Computed values

At the r2SCAN meta-GGA level, the 197Au Mössbauer spectrum of Hf2AuZn16 (space group R3m) shows a Mössbauer quadrupole splitting of gold of -0.74 mm/s, a V_zz at the Au nucleus of -6.97 ×10²¹ V/m² and a (V_xx − V_yy)/V_zz at the Au site of 0.00.
At the r2SCAN+rVV10 level, Ir-193 Mossbauer data on Ca6 Ir1 Te2 (space group P6̄2m, No. 189) shows a Mössbauer quadrupole splitting of iridium of 2.84 mm/s, a V_zz at the Ir nucleus of 18.4 ×10²¹ V/m² and a (V_xx − V_yy)/V_zz at the Ir site of 0.00.
At the r2SCAN meta-GGA level, the 197Au Mössbauer spectrum of Cu5Au (space group Amm2) shows a Mössbauer quadrupole splitting of gold of -1.08 mm/s, a V_zz at the Au nucleus of -10.2 ×10²¹ V/m² and a (V_xx − V_yy)/V_zz at the Au site of 0.00.
According to r2SCAN meta-GGA, the 193Ir Mössbauer spectrum of IrPd3Al4 (space group R3) has a Mössbauer quadrupole splitting of iridium of 0.01 mm/s, a V_zz at the Ir nucleus of 0.097 ×10²¹ V/m² and a (V_xx − V_yy)/V_zz at the Ir site of 0.00.
According to r2SCAN meta-GGA, Au-197 Mossbauer data on Au1 Hf1 Ni1 (space group I4mm, No. 107) has a Mössbauer quadrupole splitting of gold of -2.00 mm/s, a V_zz at the Au nucleus of -18.9 ×10²¹ V/m² and a (V_xx − V_yy)/V_zz at the Au site of 0.00.
According to r2SCAN+rVV10, the 197Au Mössbauer spectrum of YAuBi2 (space group I4/mmm) has a Mössbauer quadrupole splitting of gold of -0.45 mm/s, a V_zz at the Au nucleus of -4.25 ×10²¹ V/m² and a (V_xx − V_yy)/V_zz at the Au site of 0.00.
At the r2SCAN meta-GGA level, Ir-193 Mossbauer data on Ir1 Pd1 Sr4 (space group C2/c, No. 15) shows a Mössbauer quadrupole splitting of iridium of -3.06 mm/s, a V_zz at the Ir nucleus of -19.5 ×10²¹ V/m² and a (V_xx − V_yy)/V_zz at the Ir site of 0.34.
According to r2SCAN meta-GGA, the 197Au Mössbauer spectrum of PdCu6Au (space group P-6m2) has a Mössbauer quadrupole splitting of gold of 0.46 mm/s, a V_zz at the Au nucleus of 4.37 ×10²¹ V/m² and a (V_xx − V_yy)/V_zz at the Au site of 0.00.
At the r2SCAN meta-GGA level, Ir-193 Mossbauer data on B6 Ir1 Mg2 (space group Pbam, No. 55) shows a Mössbauer quadrupole splitting of iridium of 0.74 mm/s, a V_zz at the Ir nucleus of 4.58 ×10²¹ V/m² and a (V_xx − V_yy)/V_zz at the Ir site of 0.51.
At the r2SCAN meta-GGA level, Au-197 Mossbauer data on Au1 Pd2 W1 (space group P4/mmm, No. 123) shows a Mössbauer quadrupole splitting of gold of 1.29 mm/s, a V_zz at the Au nucleus of 12.2 ×10²¹ V/m² and a (V_xx − V_yy)/V_zz at the Au site of 0.00.
At the r2SCAN meta-GGA level, the 193Ir Mössbauer spectrum of NaIr4P12 (space group Im-3) shows a Mössbauer quadrupole splitting of iridium of -0.41 mm/s, a V_zz at the Ir nucleus of -2.66 ×10²¹ V/m² and a (V_xx − V_yy)/V_zz at the Ir site of 0.00.
According to r2SCAN+rVV10, Au-197 Mossbauer data on Au2 Br2 O1 Rb6 (space group C2/m, No. 12) has a Mössbauer quadrupole splitting of gold of -0.27 mm/s, a V_zz at the Au nucleus of -2.56 ×10²¹ V/m² and a (V_xx − V_yy)/V_zz at the Au site of 0.03.